We ran r²SCAN on Sn2Ga [C2/m] and found that its unscreened free-carrier plasma energy ħω_p is 9.62 eV, its lowest principal unscreened plasma frequency is 9.24 eV, its ħω of the lowest plasmon is 13.45 eV, its −ε′/ε″ (633 nm) is 1.1, its opaque-surface solar absorptance α_sol is 15 % and its light transmittance τv of a 10 nm layer is 10 %.

We ran r²SCAN on CaFe3Ge2 [P63/mmc] and found that its unscreened free-carrier plasma energy ħω_p is 4.40 eV, its lowest principal unscreened plasma frequency is 3.14 eV, its ħω of the lowest plasmon is 15.73 eV, its −ε′/ε″ (633 nm) is 0.21, its opaque-surface solar absorptance α_sol is 44 % and its light transmittance τv of a 10 nm layer is 36 %.

When Pd5Ni3 [P4/mmm] is calculated with r²SCAN, the unscreened free-carrier plasma energy ħω_p is 6.39 eV, the lowest principal unscreened plasma frequency is 5.76 eV, the ħω of the lowest plasmon is 7.99 eV, the −ε′/ε″ (633 nm) is 0.85, the opaque-surface solar absorptance α_sol is 26 % and the light transmittance τv of a 10 nm layer is 24 %.

We ran r²SCAN on In2Pt7Sr3 [R-3m] and found that its unscreened free-carrier plasma energy ħω_p is 3.30 eV, its lowest principal unscreened plasma frequency is 2.92 eV, its ħω of the lowest plasmon is 11.46 eV, its −ε′/ε″ (633 nm) is 0.30, its opaque-surface solar absorptance α_sol is 38 % and its light transmittance τv of a 10 nm layer is 25 %.

We ran r²SCAN on GaNi2Ho6 [Immm] and found that its unscreened free-carrier plasma energy ħω_p is 1.84 eV, its lowest principal unscreened plasma frequency is 1.57 eV, its ħω of the lowest plasmon is 13.41 eV, its −ε′/ε″ (633 nm) is 0.19, its opaque-surface solar absorptance α_sol is 42 % and its light transmittance τv of a 10 nm layer is 26 %.

We ran r²SCAN on Tc3W2Sc [P4/mmm] and found that its unscreened free-carrier plasma energy ħω_p is 3.87 eV, its lowest principal unscreened plasma frequency is 3.21 eV, its ħω of the lowest plasmon is 11.37 eV, its opaque-surface solar absorptance α_sol is 40 %, its light transmittance τv of a 10 nm layer is 9 % and its spectral width of the hyperbolic regime is 0.00 eV.

We ran r²SCAN on ZrHfCa2As4 [P2/m] and found that its unscreened free-carrier plasma energy ħω_p is 1.95 eV, its lowest principal unscreened plasma frequency is 1.70 eV, its ħω of the lowest plasmon is 16.72 eV, its opaque-surface solar absorptance α_sol is 58 %, its light transmittance τv of a 10 nm layer is 42 % and its spectral width of the hyperbolic regime is 0.00 eV.

When RuFeCaGe2 [I-4m2] is calculated with r²SCAN, the unscreened free-carrier plasma energy ħω_p is 3.51 eV, the lowest principal unscreened plasma frequency is 3.41 eV, the ħω of the lowest plasmon is 16.34 eV, the opaque-surface solar absorptance α_sol is 50 %, the light transmittance τv of a 10 nm layer is 27 % and the spectral width of the hyperbolic regime is 0.00 eV.